Computed values

Task: estimate the PET-OMat-S (machine-learned potential) result for Ba4AsBrCl4 [Cm].
Answer: arithmetic mean of the Voigt and Reuss shear moduli 10.38 GPa, E_Hill 26.31 GPa, Γ-point frequency of the computational cell's topmost phonon branch 174.0 cm⁻¹, enthalpy of mixing ΔH_mix from the Immm end members Ba4AsBr5 and Ba4AsCl5 2.895 meV/atom, ν_VRH 0.268 and speed of sound (longitudinal, polycrystalline) 2.996 km/s

Task: estimate the MACE-MPA-0+D3(BJ) (machine-learned potential) result for Cd6SeTe5 [R3].
Answer: formation enthalpy -0.39 eV atom⁻¹

Q: What does HISS give for ZrSc2CdO [P4/mmm]?
A: The volume is 17.4 Å³ per atom.

Q: What does DFT-LDA give for RbSiH2 [C2]?
A: The formation enthalpy is -0.19 eV atom⁻¹.